DFT results

* C2GeSiTi4 (#187): r2SCAN meta-GGA Si 3p orbital occupancy per atom 2.9, occupied Si 3p band center relative to the Fermi level -3.22 eV, C 2p orbital occupancy per atom 3.3, occupied C 2p band center relative to the Fermi level -3.62 eV
* ScPdAg intermetallic (#63): r2SCAN meta-GGA imaginary dielectric function ε2 (interband only) at 3 eV 11, imaginary dielectric function ε2 (interband only) at 5 eV 9.7